Calculated properties

compound & symmetry & case & functional & remark & result \\
\hline
free-standing monolayer SnO & - & - & r²SCAN+rVV10+SOC & such values missed their lab check & VBM relative to the vacuum level -5.86 eV \\
P21/c ZrO2 with 12.5% of the cations replaced by In, charge-balanced by O vacancies at 3.12% site concentration & - & stress-free, one quasi-random Zr28In4O62 cell & r²SCAN+rVV10 & - & crystallographic density 5.872 g/cc; effective polar-mode frequency 344 cm^-1 \\
O dangling bond (backed by one Ge) near the interface of GeO2 on Ge(001) & - & 5.0 Å into the amorphous GeO2 from interface 2 & r²SCAN & one site in one model; shallow levels aren't counted & charge state stable for all Fermi levels in the Ge band gap -1 e \\
interstitial hydrogen in amorphous indium gallium oxide (In:Ga = 1:5) & - & 180-atom sample no. 6 & HISS + transition-state theory with r²SCAN prefactors & a learned potential made the glass; the activation energy is too high, to judge by measurements & activation energy of the defect's diffusivity at charge +1, 100 to 400 °C 1.56 eV; base-10 logarithm of the diffusivity prefactor D_0 in cm²/s in the +1 charge state, 100–400 °C -0.9 \\
reaction Cu(iPr-amd)* → Cu(CH3CH(CH2)NC(CH3)NCH(CH3)CH3)* + H* on Al-terminated θ-CuAl2(001) precovered with 6.6 CH3 per nm² & - & 1.83 nm² cell, iPr-amd: N,N'-diisopropylacetamidinate & optB88-vdW//rev-vdW-DF2 & the same calculation in rev-vdW-DF2 missed its lab check on clean surfaces' barriers; the surface itself rearranges; the layer rearranges into a higher form than its reference, and a lower one may exist & forward barrier E_a,fwd, referenced to the adsorbed reactant 1.92 eV; E_a,app (from the gas-phase reactant) -1.57 eV; difference in gas-referenced transition-state energy between the covered and clean surfaces (covered − clean) 1.35 eV \\
SiO2(101) (α-cristobalite, single SiOH: 4.9 nm⁻²) & - & N atom (in C3H9NSi; bonded to 2 C and Si; accepting an H bond from O) of the adsorbed product of the step O-SiMe2(NMe2)* + H → O-SiMe(NMe2)* + CH4 (earlier: SiMe2(NMe2)2 binds at O-H and loses NMe2 as HNMe2), coverage 0.61 per nm² & r²SCAN ΔSCF on r²SCAN+rVV10 geometries & not checked against measurements; the product may have lower forms & N 1s BE shift referenced to N attached to 2 C and one Si in BDMADMS vapor 0.91 eV; initial-state shift ΔE_init(N 1s) relative to N bonded to 2 C and Si in a free SiMe2(NMe2)2 molecule 1.73 eV; final-state (FS) component of the N 1s core-electron binding energy shift from N coordinated by 2 C and one Si in gas-phase bis(dimethylamino)dimethylsilane (BDMADMS) -0.82 eV \\
decomposition of surface-bound RhCl(PF3)2 to surface-bound Rh(PF3)2 and Cl on Rh(111) with 12.7 coadsorbed H atoms per nm² & - & 1.57 nm² cell & r²SCAN+rVV10//rev-vdW-DF2 & the same calculation in rev-vdW-DF2 missed its lab check on clean surfaces' barriers; the slab's lower magnetic state isn't used & forward barrier E_a,fwd, referenced to the adsorbed reactant 0.27 eV; E_a,app (from the gas-phase reactant) -3.03 eV; difference in gas-referenced transition-state energy between the covered and clean surfaces (covered − clean) 0.63 eV \\
InGaZnO4 & P2/m & P on O's site, with its cations ordered, on the O site with 3 In + 1 Zn neighbours at a mean 2.12 Å, net spin 1 μB at charge +4 and 0 μB at charge +3 & HSE & it has rearranged away from the named sites; one charge is never the lowest (negative U); an unsure charge correction; one vibration describes it poorly; such barriers missed their lab check, and real ones can be far lower & classical hole trapping barrier from configuration-coordinate potential energy curves, defect charge +3 before capture 0.14 eV \\